Simulation summary

We ran r²SCAN+rVV10 on Ni3Bi2 (P-3m1, trigonal) and found that its first-neighbor distance r(Ni–Ni) is 2.42 Å and its Ni–Bi nearest-neighbor distance is 2.62 Å.

We ran r2SCAN on Mg3Ni20P6 (Fm-3m, cubic) and found that its Ni–P nearest-neighbor distance is 2.16 Å and its Mg–Ni nearest-neighbor distance is 2.56 Å.

When YCo (R-3m, rhombohedral) is calculated with r²SCAN+rVV10, the first-neighbor distance r(Co–Co) is 2.25 Å and the Y–Co nearest-neighbor distance is 2.90 Å.

When Sc4S3 (Cmmm, orthorhombic) is calculated with r2SCAN, the Sc–S nearest-neighbor distance is 2.55 Å.

We ran r2SCAN on marcasite FeS2 (Pnnm) and found that its first-neighbor distance r(S–S) is 2.22 Å and its Fe–S nearest-neighbor distance is 2.23 Å.

When WSeS (tungsten sulfide selenide) (P-3m1, trigonal) is calculated with r²SCAN+rVV10, the W–S nearest-neighbor distance is 2.41 Å and the W–Se nearest-neighbor distance is 2.52 Å.

When FeTaTe3 (P21/m) is calculated with r²SCAN+rVV10, the Fe–Te nearest-neighbor distance is 2.55 Å and the Ta–Te nearest-neighbor distance is 2.77 Å.

We ran r²SCAN+U on perovskite PrMnO3 and found that its Mn–O nearest-neighbor distance is 1.92 Å and its Pr–O nearest-neighbor distance is 2.40 Å.

When YSc3O6 (P21/m, monoclinic) is calculated with r2SCAN, the Sc–O nearest-neighbor distance is 2.04 Å and the Y–O nearest-neighbor distance is 2.31 Å.

When Sc4C3 (I-43d, cubic) is calculated with r2SCAN, the Sc–C nearest-neighbor distance is 2.25 Å.

When MgNiGe (Pnma, orthorhombic) is calculated with r2SCAN, the Ni–Ge nearest-neighbor distance is 2.37 Å and the Mg–Ni nearest-neighbor distance is 2.73 Å.

We ran r²SCAN+rVV10 on Ta3TeI3Br4 (P3m1) and found that its Ta–Br nearest-neighbor distance is 2.57 Å, its Ta–Te nearest-neighbor distance is 2.70 Å and its Ta–I nearest-neighbor distance is 2.86 Å.